Simulation summary

HISS predicts that oxygen vacancy near the a-HfO₂/a-In₂O₃ interface (4.2 Å into the amorphous HfO2 from interface 2, at a site bonded to 3 Hf) (remark: one site in one model; shallow levels aren't counted; a lower structure may be missing) has a stable defect charge from VBM to CBM of amorphous In₂O₃ of 2 e.